DFT results

HSE06+D3(BJ) run on orthorhombic H₂HgNCl (Pmma), Va_N⁰, 40-atom cell, μi = μi(pure element) (remark: doubtful: it includes the strain energy of another functional's geometry) finished: ΔEf = 3.26 eV
rVV10 run on trigonal Bi₃Sb₃Se₂Te₇ (P3m1), Br_Te (site 7 of 7), on 1 of 21 sublattice sites finished: substitutional energy = -0.87 eV
rev-vdW-DF2 run on monoclinic Sn₄SO₂Se₃Te₂ (Pm) finished: V/N = 26.1 A^3/atom
r2SCAN+rVV10 run on tetragonal Ti₄MnAu₃ (P4/mmm), Zr_Ti (13-fold site), 6.25% Zr doping finished: D(E) averaged from about 0.4 eV below to about 0.4 eV above EF = 0.717 states/eV per atom, spin polarization near EF = 11.71 %, largest local spin magnetic moment μ_spin = 0.922 μ_B
r2SCAN+SOC run on Hf3Si (Pm-3m), (111) surface, 4.9 Å film (remark: doubtful: it includes the strain energy of another functional's geometry) finished: surface energy γ = 1.81 J/m²
DFT-PBEsol run on Ge8SeS3Te4, sheet finished: E_form = -0.07 eV atom⁻¹
vdW-DF-cx run on monoclinic KBr₂ (C2/m), (010) slab, 9.8 Å thick (remark: doubtful: it includes the strain energy of another functional's geometry) finished: surface energy γ = 0.20 J/m²
DFT (LDA) run on CdHg4S2Se3 (I-4m2), (100) surface, 6.4 Å film finished: EA = 4.63 eV
DFT-r2SCAN run on tetragonal RbNiC₂N₂Br (I4/mmm), Va_Ni⁰ (next to 4 N), 28-site supercell (remark: doubtful) finished: average outward breathing displacement of the defect's nearest neighbours = -0.001 Å, largest atomic shift in the host crystal = 0.617 Å
DFT-r2SCAN run on tetragonal ditungsten boride (W₂B) (I4/mcm), Ir_W, on 1 of 16 sublattice sites finished: lattice parameter along the a axis = 5.561 Å, c-axis lattice parameter = 4.735 Å, average distance from the dopant site to its 15 nearest neighbors = 2.761 Å, per-atom volume change ΔV/V0 = -0.495 %
DFT-HSE06 run on rhombohedral PdPt₂Sb₂ (R3̄m), (101̄1) slab, 10.3 Å thick (remark: doubtful) finished: D(E) averaged from about 0.2 eV below to about 0.2 eV above EF = 0.304 states/eV per atom
MS1 run on rhombohedral RhPt₃Al₄ (R3), Pd_Pt, on 1 of 12 sublattice sites (remark: doubtful: it includes the strain energy of another functional's geometry) finished: substitutional energy = 0.16 eV